Computed values

r2SCAN+rVV10//rev-vdW-DF2 gives surface-bound CN on the (111) facet of copper (periodic surface cell of 0.9 square nanometres) (remark: at best metastable in rev-vdW-DF2) an adlayer energy of formation normalized per adsorbate, 11.1 adsorbates per nm², reference gases CH4, NH3 and H2 of 3.58 eV and an adlayer energy of formation normalized per adsorbate, 13.3 adsorbates per nm², reference gases CH4, NH3 and H2 of 4.05 eV.
r²SCAN predicts that an O vacancy with added F near the interface of amorphous Al2O3 on β-Ga2O3(-201) (1.1 Å deep in a-Al2O3, measured from interface 1) (remark: one site in one model; a lower structure may be missing; not checked against measurements) has a binding energy (positive if bound) relative to a free F atom (Fermi level at the VBM of β-Ga2O3) of 4.58 eV and a binding energy (positive if bound) relative to a free F atom (Fermi level at mid-gap of β-Ga2O3) of 6.09 eV.
RPBE predicts that Ge (germanium) (space group Fd-3m) (tensile loading in the [210] direction, uniaxial stress state) has a true stress σ at a tensile strain of 27.5% of 10.5 GPa.
RPBE predicts that Ru Σ7 (0001) twist GB (hcp) with Ti (1 solute atom per 1.33 nm²) (remark: the same calculation in r2SCAN missed its lab check) has a lowest segregation energy, referenced to a substitutional site in bulk Ru (negative values favour segregation) of -0.34 eV.
r2SCAN-D4/SMD//B3LYP-D4 gives the wet-etch step in which H3PO4 in water breaks the Ga-N bond of the GaN cluster model GaCl2(H2O)-NH2 (explicit solvation by 3 further H2O, 1 mol dm⁻³ etchant, mechanism in which the metal first coordinates the new ligand) (remark: this method missed its lab check; includes the metal's uptake of water; the metal may hold too few waters) a ΔG of the reactant complex vs. separated reactants (25 °C) of 12.6 kJ/mol, a ΔG of the intermediate vs. separated reactants (bond intact, new ligand other than H2O on the metal, 25 °C) of -12.5 kJ/mol, a Gibbs energy at 25 °C of the second transition state, where the gallium–nitrogen bond breaks, referenced to infinitely separated reactants of 43.4 kJ/mol and a Gibbs free energy change from the separated reactants to the product complex at 25 °C of -23.8 kJ/mol.
rev-vdW-DF2 gives the reaction SiBrI3* → SiBrI2* + I* on Si-terminated TaSi2(10-12) (remark: not checked against measurements; the surface itself rearranges) a reaction energy for separately adsorbed reactants and products of -1.70 eV.
r²SCAN gives an O atom (neighbours Ga at 1.83 Å (which has 4 O), Zn at 1.83 Å (3 O), Zn at 1.94 Å (4 O); 2.72 Å from the defect) at an O vacancy holding one H (charge -1; as H on metal; the missing O was bonded to 1 In, 1 Ga and 2 Zn; nearest metals Ga at 1.9 Å, Zn at 2.4 Å, Zn at 2.5 Å, In at 2.9 Å and Ga at 3.4 Å) in amorphous InGaZnO4 (cooled at 270 K/ps) (remark: such values missed their lab check; a learned potential made the glass; it may ionize in a larger cell; metals trap two of the electrons, and in HSE06 such forms are almost never as stable as charge +1) a C_Q(¹⁷O) of 4.31 MHz and an EFG tensor asymmetry of 0.48.
HSE gives monoclinic (P21/c) HfO2 with Sn on 3.12% of the cation sites (stress-free, one quasi-random Hf31SnO64 cell) a tr(ε^S)/3 (static, relative) of 17.0, a lowest principal clamped static permittivity ε^S of 14.3, an intermediate principal value of the clamped static dielectric tensor of 17.5 and a highest principal static k value at fixed strain of 19.3.
HSE gives Sc on Si's site in β-Si3N4 (space group P63/m) (remark: less sure for a partly filled d or f shell; the host's gap may be too narrow; not checked against measurements) a (0/1-) level relative to the valence band maximum of 0.58 eV and a (0/1-) level's depth below the conduction band minimum of 5.18 eV.
transition-state theory with Eckart tunneling on PBE0-D3(BJ)//ωB97X-D3(BJ) gives the gas-phase ligand exchange AlH(CH3)2 + SiH2Cl2 → AlH2(CH3) + SiHCl2CH3 (remark: not checked against measurements) a log₁₀ of the second-order rate constant (cm³ molecule⁻¹ s⁻¹) in the infinite-pressure limit at 100 °C of -23.3, a log₁₀ of the second-order rate constant (cm³ molecule⁻¹ s⁻¹) in the infinite-pressure limit at 200 °C of -21.6, a log₁₀ of the second-order rate constant (cm³ molecule⁻¹ s⁻¹) in the infinite-pressure limit at 300 °C of -20.5 and a log₁₀ of the second-order rate constant (cm³ molecule⁻¹ s⁻¹) in the infinite-pressure limit at 400 °C of -19.7.
LAK on r2SCAN geometries gives a Zn atom (bonded to 4 O; 3.78 Å from the defect) at interstitial H (charge -1; as a hydroxyl; nearest metals Zn at 2.3 Å, Zn at 2.4 Å, Ga at 2.5 Å, Ga at 2.6 Å and In at 2.6 Å) in In-Ga-Zn oxide (amorphous, 3:1:1 metal atomic ratio) (remark: such values missed their lab check; a learned potential made the glass; it may ionize in a larger cell; metals trap two of the electrons, and in HSE06 such forms are almost never as stable as charge +1) a ⁶⁷Zn C_Q of 9.5 MHz.
r²SCAN gives an O atom (bonded to 2 Ga and 1 Zn; 2.77 Å from the defect) at interstitial H (charge -1; as H on metal; nearest metals Zn at 1.6 Å, Ga at 2.2 Å, Zn at 2.7 Å, Ga at 2.9 Å and In at 3.0 Å) in In-Ga-Zn oxide (amorphous, 1:3:2 metal atomic ratio) (remark: such values missed their lab check; a learned potential made the glass; usually not the lowest form at this charge) a C_Q(¹⁷O) of 4.09 MHz and an EFG tensor asymmetry of 0.61.
HSE06-D3(BJ)//r2SCAN+rVV10 predicts that the etch step (*O)SiF3 + CF2(g) → SiF3-CF2-*O (CF2 inserting into the Si-O back bond; once the site has reacted with 2 HF) on α-cristobalite SiO2(101) with a surface fluorine density of 4.9 nm⁻² (lateral cell size: 1.63 nm²) (remark: not checked against measurements) has an adsorption energy E_ads before reaction (negative = exothermic) of -0.44 eV and a product energy relative to the separated reactants of -0.96 eV.
transition-state theory with Eckart tunneling on PBE0-D3(BJ)//ωB97X-D3(BJ) gives the gas-phase insertion pathway from WF6 + SiH2 to W(SiH2F)F5 (remark: the same calculation in ωB97M-V missed its lab check on rates; may be far slower at low pressure) a log₁₀ of the second-order rate constant (cm³ molecule⁻¹ s⁻¹) in the infinite-pressure limit at 100 °C of -13.3, a log₁₀ of the second-order rate constant (cm³ molecule⁻¹ s⁻¹) in the infinite-pressure limit at 200 °C of -13.1, a log₁₀ of the second-order rate constant (cm³ molecule⁻¹ s⁻¹) in the infinite-pressure limit at 300 °C of -12.9 and a log₁₀ of the second-order rate constant (cm³ molecule⁻¹ s⁻¹) in the infinite-pressure limit at 400 °C of -12.8.
ωB97M-V//ωB97X-D3(BJ) gives gaseous Si(NHSiMe3)⁻ (anion of: (trimethylsilylamido)silicon) (remark: a ground state's spin is unsure) a 2S+1 (ground state) of 3.
r2SCAN+rVV10 gives a Cl atom (in Cl3Si; bonded to Si; Cl-Si 1.98 Å; one of 2 alike) of reacted SiCl4 (split into Cl3Si (on F) and Cl (on Al)) on AlN(0001), with three F for every four top Al atoms (coverage 1.00 per nm²) (remark: the slab has an unscreened polarization field; other products may be lower) a height along the surface normal, measured from the adsorbate-free slab's topmost heavy atom of 2.4 Å.